DFT results

Cs₃SeS₂ (P31m, no. 157); r2SCAN+rVV10; density ρ 3.73 g/cm^3; energy relative to competing phases 22 meV atom⁻¹; cohesive energy 3.01 eV/atom
Mn₂Au (P6₂22, no. 180); r2SCAN; density ρ 10.81 g/cm^3; cohesive energy 3.59 eV/atom; electronic DOS g(E_F) 0.333 per eV per atom
VWO₄ (C2/m, no. 12); r2SCAN+U; density ρ 7.71 g/cm^3; energy relative to competing phases 15 meV atom⁻¹
RbLiO (Pnma); PBE; density ρ 3.38 g/cm^3; energy relative to competing phases -5 meV atom⁻¹; cohesive energy 3.21 eV/atom
SiAsH (P3m1, no. 156); r2SCAN; density ρ 2.80 g/cm^3; cohesive energy 3.34 eV/atom
ZrMnGe (P6̄2m, no. 189); PBE; density ρ 7.24 g/cm^3; energy relative to competing phases 9 meV atom⁻¹; cohesive energy 5.19 eV/atom; electronic DOS g(E_F) 0.55 per eV per atom
ordered WBr₁.₅Cl₁.₅ (P6̄2m, no. 189); r2SCAN+U+rVV10; density ρ 5.31 g/cm^3; energy relative to competing phases 25 meV atom⁻¹
CaTa₂O₆ (calcium metatantalate) (P2₁/c, no. 14); PBE; density ρ 7.03 g/cm^3; cohesive energy 7.07 eV/atom
CeHfGeH (P4/nmm, no. 129); PBE; density ρ 8.98 g/cm^3; energy relative to competing phases 11 meV atom⁻¹; cohesive energy 4.81 eV/atom; electronic DOS g(E_F) 1.76 per eV per atom
YbHfO₃ (R3c, no. 161); r2SCAN; density ρ 10.15 g/cm^3; energy relative to competing phases 22 meV atom⁻¹; cohesive energy 6.97 eV/atom
Ta₃Co (I4̄2m, no. 121); PBE; density ρ 15.19 g/cm^3; energy relative to competing phases 74 meV atom⁻¹; cohesive energy 7.47 eV/atom; electronic DOS g(E_F) 0.99 per eV per atom
Ti₆CuZn₂ (I4/mmm, no. 139); r2SCAN; density ρ 5.63 g/cm^3; energy relative to competing phases 2 meV atom⁻¹; cohesive energy 4.04 eV/atom; electronic DOS g(E_F) 0.79 per eV per atom